{"formula": "TaCu2", "sg": "I4/mmm", "xc": "DFT-r2SCAN", "mean density of states in a window of roughly ±0.2 eV centred on EF [states/eV per atom]": 0.792, "mean Fermi velocity ⟨vF⟩ [10⁵ m/s]": 5.400, "modulus of rigidity (Hill average) [GPa]": 48.77, "E_VRH [GPa]": 134.2, "second-order elastic constant C11 [GPa]": 217.0, "second-order elastic constant C12 [GPa]": 163.4}